Lu5Ge3 in P6_3/mcm, no. 193 by HSE06 => a-axis lattice constant 8.300 Å, c-axis lattice parameter 6.240 Å [experiment: a = 8.24, c = 6.17 Å (hexagonal)]